At the TASK level, AlPd$_3$CoNi [P$\bar{6}$m2, #187] shows a D(E) averaged from about 0.2 eV below to about 0.2 eV above E$_F$ of 0.620 states/eV per atom, a spin polarization near the Fermi level of -53.92 % and a maximum spin magnetic moment on a single atom of 2.349 μB. At the rSCAN level, SnAg$_4$ [C2/m, #12] (remark: doubtful) shows a D(E) averaged from about 0.2 eV below to about 0.2 eV above E$_F$ of 0.248 states/eV per atom. According to r2SCAN, Sn$_2$Rh [I4/mcm, #140] (ε$_{biax}$ = -2% in the (110) plane) has a D(E) averaged from about 0.2 eV below to about 0.2 eV above E$_F$ of 0.355 states/eV per atom, a ΔE vs. the undeformed cell of 11.77 meV/atom and an avg. in-plane stress (+ = tension) of -4.900 GPa. According to MVS, NiFe$_3$N$_4$ [P$\bar{4}$3m, #215] has a D(E) averaged from about 0.2 eV below to about 0.2 eV above E$_F$ of 0.618 states/eV per atom. According to HSE06, Pd$_3$Mo [R$\bar{3}$m, #166] has a D(E) averaged from about 0.2 eV below to about 0.2 eV above E$_F$ of 0.790 states/eV per atom and a ⟨v$_F$⟩ of 4.896 10⁵ m/s. According to N12, Al$_4$CuLaGe$_2$ [R$\bar{3}$m, #166] has a D(E) averaged from about 0.2 eV below to about 0.2 eV above E$_F$ of 0.217 states/eV per atom. At the r²SCAN+SOC level, Ga$_4$Rh$_2$Zr$_3$ [P$\bar{6}$, #174] (at p = 16 GPa) shows a D(E) averaged from about 0.2 eV below to about 0.2 eV above E$_F$ of 0.266 states/eV per atom. At the PBEsol+SOC level, NbMoRuNi [F-43m] shows a D(E) averaged from about 0.2 eV below to about 0.2 eV above E$_F$ of 1.365 states/eV per atom. According to LAK, Ta3MoCo3Al [P-6m2] has a D(E) averaged from about 0.2 eV below to about 0.2 eV above E$_F$ of 0.789 states/eV per atom. According to r²SCAN+D3(BJ)-ATM, AlCu$_4$Sc$_5$ [P4/mmm, #123] (under uniaxial strain of +4.5% in the [100] direction) has a D(E) averaged from about 0.2 eV below to about 0.2 eV above E$_F$ of 0.656 states/eV per atom. At the HSE12s level, NiHf$_2$Si$_2$ [C2/m, #12] shows a D(E) averaged from about 0.2 eV below to about 0.2 eV above E$_F$ of 0.406 states/eV per atom. According to LDA, CoPt7 [Fm-3m] (+2% biaxial strain in the (001) plane, other dimensions held) (remark: doubtful) has a D(E) averaged from about 0.2 eV below to about 0.2 eV above E$_F$ of 1.525 states/eV per atom. According to LDA, GaCuMg$_4$ [I422, #97] has a D(E) averaged from about 0.2 eV below to about 0.2 eV above E$_F$ of 0.363 states/eV per atom. According to r2SCAN, Ag$_7$Ir [Fm$\bar{3}$m, #225] (at p = 6 GPa) has a D(E) averaged from about 0.2 eV below to about 0.2 eV above E$_F$ of 0.363 states/eV per atom. According to PBEsol+SOC, YCoF6 [R-3] (remark: doubtful: the average over energy may be far from the value at the Fermi level itself, and can even change the other way) has a D(E) averaged from about 0.2 eV below to about 0.2 eV above E$_F$ of 0.856 states/eV per atom. According to HSE06, Ca4Ni4Al [C2/m] (+1.5% biaxial strain in the (010) plane) (remark: doubtful) has a D(E) averaged from about 0.2 eV below to about 0.2 eV above E$_F$ of 0.387 states/eV per atom. At the vdW-DF-C09 level, Cu$_4$Ni$_3$Ru [Cmm2, #35] shows a D(E) averaged from about 0.2 eV below to about 0.2 eV above E$_F$ of 1.223 states/eV per atom, a spin polarization near the Fermi level of -28.87 % and a maximum spin magnetic moment on a single atom of 0.326 μB. At the PBEsol+D3(BJ) level, MgCd3Se3Te [Pmm2] (+1% biaxial strain in the (001) plane) shows a D(E) averaged from about 0.2 eV below to about 0.2 eV above E$_F$ of 0.242 states/eV per atom. At the AM05 level, AlCoSr$_2$ [R3m, #160] (at the lattice parameters of Sr$_2$PdAl) shows a D(E) averaged from about 0.2 eV below to about 0.2 eV above E$_F$ of 0.977 states/eV per atom and a ⟨v$_F$⟩ of 3.029 10⁵ m/s. At the LDA (VWN) level, Mn$_2$SrTe$_3$ [P$\bar{3}$m1, #164] (remark: not the ground state) shows a D(E) averaged from about 0.2 eV below to about 0.2 eV above E$_F$ of 0.290 states/eV per atom, a spin polarization near the Fermi level of 19.42 % and a maximum spin magnetic moment on a single atom of 4.399 μB. According to HSE06, In$_2$V$_3$TiB$_2$ [P3m1, #156] (at the lattice parameters of TiV$_3$In$_2$C$_2$) has a D(E) averaged from about 0.2 eV below to about 0.2 eV above E$_F$ of 0.270 states/eV per atom. At the MS-PBEl level, Ni3B2 [Immm] (+1% uniaxial strain along [001]) shows a D(E) averaged from about 0.2 eV below to about 0.2 eV above E$_F$ of 0.345 states/eV per atom. At the vdW-DF-cx level, TaAg2 [Immm] (remark: doubtful) shows a D(E) averaged from about 0.2 eV below to about 0.2 eV above E$_F$ of 0.375 states/eV per atom. According to PBEsol, LaMnSb2 [P4/nmm] has a D(E) averaged from about 0.2 eV below to about 0.2 eV above E$_F$ of 0.939 states/eV per atom and a maximum spin magnetic moment on a single atom of 3.308 μB. At the PBEsol level, CuPt$_4$Ni$_4$ [I4/mmm, #139] (+3% (110) biaxial strain, out-of-plane dimension fixed) shows a D(E) averaged from about 0.2 eV below to about 0.2 eV above E$_F$ of 1.709 states/eV per atom, a spin polarization near the Fermi level of -59.04 %, a maximum spin magnetic moment on a single atom of 0.687 μB, a ΔE vs. the undeformed cell of 32.90 meV/atom and an avg. in-plane stress (+ = tension) of 12.79 GPa. According to PBEsol, HfKS$_2$ [R$\bar{3}$m, #166] has a D(E) averaged from about 0.2 eV below to about 0.2 eV above E$_F$ of 0.356 states/eV per atom, a ⟨v$_F$⟩ of 5.852 10⁵ m/s, a G$_{VRH}$ of 40.50 GPa, a polycrystalline Young's modulus (Hill) of 100.5 GPa, a C11 of 126.2 GPa and a C12 of 31.36 GPa. According to r2SCAN, Mo$_2$Si [P$\bar{3}$1m, #162] has a D(E) averaged from about 0.2 eV below to about 0.2 eV above E$_F$ of 0.421 states/eV per atom. According to optB88-vdW, CoIrScGe [F$\bar{4}$3m, #216] (at p = 10 GPa) has a D(E) averaged from about 0.2 eV below to about 0.2 eV above E$_F$ of 0.327 states/eV per atom, a ⟨v$_F$⟩ of 4.320 10⁵ m/s, a spin polarization near the Fermi level of 84.04 % and a maximum spin magnetic moment on a single atom of 0.913 μB. According to r²SCAN+rVV10, Cu$_4$IrNb [F$\bar{4}$3m, #216] has a D(E) averaged from about 0.2 eV below to about 0.2 eV above E$_F$ of 0.200 states/eV per atom. At the HSE06 level, Mn5Au [P-62m] shows a D(E) averaged from about 0.2 eV below to about 0.2 eV above E$_F$ of 0.634 states/eV per atom, a spin polarization near the Fermi level of -58.36 % and a maximum spin magnetic moment on a single atom of 4.431 μB. According to r²SCAN+rVV10, A15 Nb3Pt [Pm-3n] has a D(E) averaged from about 0.2 eV below to about 0.2 eV above E$_F$ of 1.265 states/eV per atom. According to HSE03, PdPt$_2$La$_3$Mg$_3$ [P$\bar{6}$2m, #189] has a D(E) averaged from about 0.2 eV below to about 0.2 eV above E$_F$ of 0.658 states/eV per atom.